DFT results

Q: What does r²SCAN give for YP5 (space group P2_1/m, no. 11)?
A: The elastic constant (C46) is -6.0 GPa.

Task: estimate the r²SCAN result for CdV2O6 (space group C2/m, no. 12).
Answer: elastic constant (C46) 11.1 GPa